First-principles data

Q: What does r2SCAN+rVV10 and r2SCAN give for C2H3InO5 in I-42d?
A: The wavenumber of the most intense Raman band is 3040 cm^-1, the percent area of the most intense Raman band is 13, the scattering efficiency per unit path length and solid angle of the strongest Raman peak is 59 ×10⁻⁹ per cm per sr, the sum of the scattering efficiencies of all Raman lines is 450 ×10⁻⁹ per cm per sr and the average electronic contribution to the dielectric constant is 2.64.

Task: estimate the r2SCAN meta-GGA result for Zn2Sn3O8 in C2/m.
Answer: wavenumber of the most intense Raman band 649 cm^-1, percent area of the most intense Raman band 68, scattering efficiency per unit path length and solid angle of the strongest Raman peak 280 ×10⁻⁹ per cm per sr, sum of the scattering efficiencies of all Raman lines 410 ×10⁻⁹ per cm per sr and average electronic contribution to the dielectric constant 3.97

Task: estimate the r2SCAN meta-GGA result for chalcopyrite beryllium silicon nitride in I-42d.
Answer: wavenumber of the most intense Raman band 726 cm^-1, percent area of the most intense Raman band 61, scattering efficiency per unit path length and solid angle of the strongest Raman peak 69 ×10⁻⁹ per cm per sr, sum of the scattering efficiencies of all Raman lines 110 ×10⁻⁹ per cm per sr and average electronic contribution to the dielectric constant 4.29

Task: estimate the r2SCAN meta-GGA result for Ca4LuO(BO3)3 in Cm.
Answer: wavenumber of the most intense Raman band 942 cm^-1, percent area of the most intense Raman band 16, scattering efficiency per unit path length and solid angle of the strongest Raman peak 11 ×10⁻⁹ per cm per sr, sum of the scattering efficiencies of all Raman lines 74 ×10⁻⁹ per cm per sr and average electronic contribution to the dielectric constant 3.04

Task: estimate the r2SCAN meta-GGA result for AgHg2BS4 in Pmn21.
Answer: wavenumber of the most intense Raman band 266 cm^-1, percent area of the most intense Raman band 16, scattering efficiency per unit path length and solid angle of the strongest Raman peak 2700 ×10⁻⁹ per cm per sr, sum of the scattering efficiencies of all Raman lines 17000 ×10⁻⁹ per cm per sr and average electronic contribution to the dielectric constant 8.05

Task: estimate the r2SCAN+rVV10 and r2SCAN result for Ca4GeSe5 in I4.
Answer: wavenumber of the most intense Raman band 169 cm^-1, percent area of the most intense Raman band 72, scattering efficiency per unit path length and solid angle of the strongest Raman peak 7400 ×10⁻⁹ per cm per sr, sum of the scattering efficiencies of all Raman lines 10000 ×10⁻⁹ per cm per sr and average electronic contribution to the dielectric constant 6.44

Q: What does r2SCAN+rVV10 and r2SCAN give for ZnMoTeO6 in P21212?
A: The wavenumber of the most intense Raman band is 975 cm^-1, the percent area of the most intense Raman band is 24, the scattering efficiency per unit path length and solid angle of the strongest Raman peak is 710 ×10⁻⁹ per cm per sr, the sum of the scattering efficiencies of all Raman lines is 2900 ×10⁻⁹ per cm per sr and the average electronic contribution to the dielectric constant is 4.62.

Q: What does r2SCAN meta-GGA give for LaTaN3 in Cm?
A: The wavenumber of the most intense Raman band is 180 cm^-1, the percent area of the most intense Raman band is 14, the scattering efficiency per unit path length and solid angle of the strongest Raman peak is 2100 ×10⁻⁹ per cm per sr, the sum of the scattering efficiencies of all Raman lines is 15000 ×10⁻⁹ per cm per sr and the average electronic contribution to the dielectric constant is 8.93.

Task: estimate the r2SCAN meta-GGA result for YBi(PO4)2 in I-4m2.
Answer: wavenumber of the most intense Raman band 979 cm^-1, percent area of the most intense Raman band 24, scattering efficiency per unit path length and solid angle of the strongest Raman peak 50 ×10⁻⁹ per cm per sr, sum of the scattering efficiencies of all Raman lines 210 ×10⁻⁹ per cm per sr and average electronic contribution to the dielectric constant 3.51

Task: estimate the r2SCAN meta-GGA result for Ba4CaCu2O6(CO3) in Amm2 (remark: Its Cu is formally divalent, but has no moment here. Opposed spins weren't tried, and may lie lower and have a far wider gap, so this state and its values may be false).
Answer: wavenumber of the most intense Raman band 697 cm^-1, percent area of the most intense Raman band 23, scattering efficiency per unit path length and solid angle of the strongest Raman peak 810 ×10⁻⁹ per cm per sr, sum of the scattering efficiencies of all Raman lines 3500 ×10⁻⁹ per cm per sr and average electronic contribution to the dielectric constant 4.08

Q: What does r2SCAN+rVV10 and r2SCAN give for InGaTe3 in Cc?
A: The wavenumber of the most intense Raman band is 107 cm^-1, the percent area of the most intense Raman band is 55, the scattering efficiency per unit path length and solid angle of the strongest Raman peak is 27000 ×10⁻⁹ per cm per sr, the sum of the scattering efficiencies of all Raman lines is 49000 ×10⁻⁹ per cm per sr and the average electronic contribution to the dielectric constant is 9.61.

Task: estimate the r2SCAN meta-GGA result for Al9Si2O16(BO3) in Cm.
Answer: wavenumber of the most intense Raman band 386 cm^-1, percent area of the most intense Raman band 6, scattering efficiency per unit path length and solid angle of the strongest Raman peak 1.7 ×10⁻⁹ per cm per sr, sum of the scattering efficiencies of all Raman lines 28 ×10⁻⁹ per cm per sr and average electronic contribution to the dielectric constant 2.68

Q: What does r2SCAN meta-GGA give for Ga2SiS in I-42d?
A: The wavenumber of the most intense Raman band is 197 cm^-1, the percent area of the most intense Raman band is 52, the scattering efficiency per unit path length and solid angle of the strongest Raman peak is 3600 ×10⁻⁹ per cm per sr, the sum of the scattering efficiencies of all Raman lines is 7100 ×10⁻⁹ per cm per sr and the average electronic contribution to the dielectric constant is 10.21.

Q: What does r2SCAN meta-GGA give for CaZr(AsO4)2 in I-4m2?
A: The wavenumber of the most intense Raman band is 896 cm^-1, the percent area of the most intense Raman band is 33, the scattering efficiency per unit path length and solid angle of the strongest Raman peak is 180 ×10⁻⁹ per cm per sr, the sum of the scattering efficiencies of all Raman lines is 550 ×10⁻⁹ per cm per sr and the average electronic contribution to the dielectric constant is 3.63.

Task: estimate the r2SCAN meta-GGA result for Li10N3Br in P-6m2.
Answer: wavenumber of the most intense Raman band 549 cm^-1, percent area of the most intense Raman band 42, scattering efficiency per unit path length and solid angle of the strongest Raman peak 180 ×10⁻⁹ per cm per sr, sum of the scattering efficiencies of all Raman lines 420 ×10⁻⁹ per cm per sr and average electronic contribution to the dielectric constant 4.48

Task: estimate the r2SCAN meta-GGA result for YInV2O8 in I-4m2.
Answer: wavenumber of the most intense Raman band 58 cm^-1, percent area of the most intense Raman band 40, scattering efficiency per unit path length and solid angle of the strongest Raman peak 630 ×10⁻⁹ per cm per sr, sum of the scattering efficiencies of all Raman lines 1600 ×10⁻⁹ per cm per sr and average electronic contribution to the dielectric constant 4.25